Simulation summary

At the r2SCAN with spin-orbit coupling level, In$_3$AsP$_2$ (Cc, no. 9) shows a linear spin-splitting coefficient at the conduction band minimum (r2SCAN) of 0.01 eV Å, a proportion of Rashba-type spin texture at the CB edge calculated with r²SCAN of 0.00 % and a valley splitting Δ$_v$ of the valence band edge at the r²SCAN level of 0.000 meV.